Simulation summary

| Formula | Symmetry | Method | Mean bond length at the La site for 10-fold coordination [Å] |
|---|---|---|---|
| La3YC8 | Immm | r2SCAN meta-GGA | 2.796 |